compound  system  functional  remark  result
defect complex of an oxygen vacancy and an added fluorine atom near the a-SiO2/a-InGaZnO4 heterointerface (model 2)  z = 1.7 Å into amorphous SiO2, with z = 0 at interface 1  HISS  one site in one model; a nearby site is lower; a lower state of another sort isn't counted; includes a wider rearrangement of the stack; the same calculation in HSE06 missed its lab check  E(+1/-1) − E_V, with E_V of amorphous InGaZnO4 3.35 eV
N replacing O near the interface of an amorphous Al2O3 layer on amorphous InGaZnO4  z = 2.5 Å into amorphous InGaZnO4, with z = 0 at interface 1  TASK  one site in one model; a metastable level in HSE06; the glass itself may hold the carrier; the same calculation in HSE06 missed its lab check  E(0/-1) − E_V, with E_V of amorphous InGaZnO4 0.75 eV